Calculated properties

When the (10-10) surface of CsPb(CO3)F [P-6m2] (ending in PbF over O and, on the other side, ending in Cs over 2 O) is calculated with r2SCAN, the mean surface energy is 0.29 J/m² and the mean tensile surface stress averaged over directions is 0.9 N/m.
When the (210) surface of Sr2Ca2SbAsO [I4mm] (ending in Sr2Ca2SbAsO over Sr2Ca2SbAsO) is calculated with r²SCAN+rVV10, the outer atoms move out from slab middle (Sr) is -0.05 Å, the outer atoms move out from slab middle (O) is -0.19 Å, the outer atoms move out from slab middle (Ca) is -0.18 Å, the outer atoms move out from slab middle (Sb) is 0.05 Å and the outer atoms move out from slab middle (As) is -0.34 Å.
We ran r²SCAN+rVV10 with HSE06 band edges on La on Sr's site in Sr3AlP3 [Cmce] (site 16g at 0.18 0.18 0.87, in the growth that favours it most) and found that its formation energy with Fermi level in mid gap is 0.08 eV.
When substitutional K on the Ba site in benitoite-type BaSnSi3O9 is calculated with r²SCAN with HSE06 band edges (remark: further charges may be stable), the transition level above valence band (0/-1) is 1.39 eV and the transition level below conduction band (0/-1) is 4.41 eV.
When a random alloy of Pb0.636Zn0.364S [Fm-3m] is calculated with r²SCAN+rVV10 (remark: The cell didn't keep the structure that is given, since its atoms moved up to 1.4 Å from their sites, so its values are those of a distorted form), the mean lengths of the given structures bonds (Pb–S) is 3.02 Å and the mean lengths of the given structures bonds (Zn–S) is 2.83 Å.
We ran HSE06 on the Nb2 Pd1 Ru1 Sn2 (001) surface [I-42d, tetragonal] (outermost layer RuPd, subsurface Nb2Sn2, from the bulk band edges) and found that its electron affinity is 3.52 eV.
When the Y vacancy in O4 Y2 [C2/m, monoclinic] is calculated with HSE06, the transition level above valence band (-2/-3) is 1.89 eV and the transition level below conduction band (-2/-3) is 3.85 eV.
We ran r²SCAN with HSE06 band edges on substitutional C on the N site in wurtzite boron nitride (at the chemical potential limit most favorable to the defect) and found that its formation energy with Fermi level at valence band top (charge +1) is 2.74 eV, its formation energy with Fermi level at valence band top (charge 0) is 2.34 eV and its formation energy with Fermi level at valence band top (charge -1) is 3.52 eV.
We ran r²SCAN with HSE06 band edges on Mg on the In site in In1 Mg2 N4 Sb1 [Pmn21, orthorhombic] and found that its transition level above valence band (0/-1) is 0.56 eV and its transition level below conduction band (0/-1) is 1.68 eV.
We ran r²SCAN+rVV10 with HSE06 band edges on S vacancy in Bi2Se2S [Pnma] (in the growth that favours it most) and found that its formation energy with Fermi level at valence band top (charge +2) is -1.27 eV, its formation energy with Fermi level at valence band top (charge +1) is 0.07 eV, its formation energy with Fermi level at valence band top (charge 0) is 1.09 eV, its formation energy with Fermi level at valence band top (charge -1) is 2.51 eV and its formation energy with Fermi level at valence band top (charge -2) is 3.55 eV.
We ran r2SCAN on the Cd2 Cs5 Tl11 (001) surface [Amm2, orthorhombic] (outermost layer Tl, subsurface Tl, 2 Tl, 2 Tl (out of CsTl2) and 2 Cd) and found that its work function is 3.57 eV.
We ran r2SCAN on the (10-1) surface of CaAsO3 [P-1] (ending in As over O, from the bulk band edges) and found that its electron affinity is 1.55 eV.
When substitutional Ge on the Si site adjacent to substitutional B on the Si site in 4H-carborundum [P63mc, hexagonal] is calculated with HSE06, the binding energy (positive if they attract) (B_Si(0) + Ge_Si(0) → B_Si–Ge_Si(0)) is 0.07 eV and the binding energy (positive if they attract) (B_Si(-1) + Ge_Si(0) → B_Si–Ge_Si(-1)) is 0.05 eV.
We ran r2SCAN on substitutional B on the Si site adjacent to substitutional B on the Si site in Si2N2O (disilicon dinitride oxide) [Cmc21, orthorhombic] and found that its transition level above valence band (-1/-2) is 1.93 eV.
When the (010) surface of Ta3MnRu4 [Pmmm] (ending in Ta2Ru2 over TaMnRu2 and, on the other side, ending in TaMnRu2 over Ta2Ru2) is calculated with r2SCAN, the mean surface energy is 2.47 J/m² and the mean tensile surface stress averaged over directions is 4.1 N/m.
When Ag on the Zn site in Ag1 Al1 Te4 Zn2 [I-42m, tetragonal] (at the chemical potential limit most favorable to the defect) is calculated with r²SCAN+rVV10 with HSE06 band edges, the formation energy with Fermi level in mid gap is -0.13 eV.